DFT results

| Crystal | Case | Method | Remark | QCC C_Q for Zn-67 [MHz] |
|---|---|---|---|---|
| glassy InGaZnO4 | Zn atom (bonded to 4 O; 3.88 Å from the defect) (the lower in coupling of 2 such) at an O vacancy holding one H (charge -1; as H on metal; the missing O was bonded to 1 In and 3 Ga; nearest metals Ga at 2.0 Å, Ga at 2.2 Å, Ga at 2.5 Å, In at 2.5 Å and In at 2.9 Å) | LAK on r²SCAN geometries | such values missed their lab check; a learned potential made the glass; metals trap two of the electrons, and in HSE06 such forms are almost never as stable as charge +1 | -10.9 |